Computed values

HSE gives In3Ga3Al2P8 in R3m a calculated electronic band gap of 1.78 eV.

DFT-LDA predicts that CsYIn2I4Br2 in P1 has a calculated electronic band gap of 2.11 eV.

LAK predicts that Sr2YFeO6 in Fm-3m (remark: not the ground state) has a calculated electronic band gap of 0.95 eV.

HSE03 predicts that RbNaCdSe2 in I-4m2 (on the lattice of RbNaCdS2) has a calculated electronic band gap of 1.92 eV.

HSE gives tetragonal AgNi2AlO4 in I-42m, tetragonal (remark: doubtful: the run may have ended in a false, metastable or unconverged electronic or spin state) a calculated electronic band gap of 0.00 eV.

GGA-PBEsol predicts that orthorhombic Cs2SnBrCl3I2 in Fmm2, orthorhombic has a calculated electronic band gap of 0.94 eV.

r²SCAN+D3(BJ) gives Ta2O5 in Cmmm (+3% shear strain between [001] and [100]) a calculated electronic band gap of 2.68 eV. Experiment gives Ta2O5 (phase not stated) a band gap of 4.0 eV (n-type).

GGA-PBEsol predicts that orthorhombic Hf5VPd4 in Cmmm, orthorhombic has a calculated electronic band gap of 0.00 eV.